Sn2GePb5 (Cmm2), biaxially strained by +3% in the (001) plane
functional: PBEsol
volume per atom: 37.8 Å³ per atom